Simulation summary

Q: What does r²SCAN+rVV10//rev-vdW-DF2 give for the elementary step H₂O* ⟶ OH* + H* on a Ru(0001) surface precovered with 4-isopropyltoluene at 0.6 nm⁻² (1.59 nm² cell, cymene: p-cymene) (remark: the same calculation in rev-vdW-DF2 missed its lab check on clean surfaces' barriers; any barrier to entering the layer is left out)?
A: The ETS − E(gas-phase reactant) is -0.01 eV.

Q: What does optB88-vdW//rev-vdW-DF2 give for the N₂H₄* → 2 NH₂* step on Mo(321) bearing an adlayer of 12.6 NH/nm² (1.11 nm² of surface per periodic cell) (remark: the same calculation in rev-vdW-DF2 missed its lab check on clean surfaces' barriers; the barrier may be too high, as the path starts above the reactants' lowest state; any barrier to entering the layer is left out)?
A: The ETS − E(gas-phase reactant) is -0.64 eV.

Q: What does rev-vdW-DF2 give for the reaction Si3H8* → SiH3SiH2* + SiH3* on Si-terminated TaSi2(10-12) precovered with 3.9 N(CH3)2 per nm² (1.53 nm² cell) (remark: this method missed its lab check on clean surfaces' barriers; the surface itself rearranges; the layer rearranges into a higher form than its reference, and a lower one may exist; only an estimate, as no saddle converged)?
A: The ETS − E(gas-phase reactant) is 0.63 eV.

Task: estimate the r²SCAN+rVV10//rev-vdW-DF2 result for the elementary step MoCl₄* → MoCl₃* + Cl* on the Si termination of Mo₃Si(110) at 14.8 nm⁻² H precoverage (1.35 nm² of surface per periodic cell) (remark: the same calculation in rev-vdW-DF2 missed its lab check on clean surfaces' barriers; the saddle has no imaginary mode on a rigid slab; the layer rearranges into a higher form than its reference, and a lower one may exist).
Answer: ETS − E(gas-phase reactant) -2.47 eV and transition-state energy relative to that on the clean surface, both referenced to the gas phase 0.39 eV

Q: What does r²SCAN+rVV10//rev-vdW-DF2 give for the splitting of H₂* into 2 H* on Al-terminated Al₃Ti(110) with Cl precoverage of 11.4 per nm² (1.4 nm² of surface per periodic cell) (remark: the same calculation in rev-vdW-DF2 missed its lab check on clean surfaces' barriers; the layer has a lower arrangement that the search missed; the barrier may be far too high, as the path may not begin at the reactant's lowest pose; the surface itself rearranges; may include a further rebuilding of the surface; a lower path may have been missed; DFT didn't follow the whole path)?
A: The ETS − E(gas-phase reactant) is 0.65 eV.

Task: estimate the optB88-vdW//rev-vdW-DF2 result for the reaction RhCp(CO)2* → Rh(cyclo[CCHCHCHCH])(CO)2* + H* on Rh(100) (remark: the same calculation in rev-vdW-DF2 missed its lab check).
Answer: ETS − E(gas-phase reactant) -3.43 eV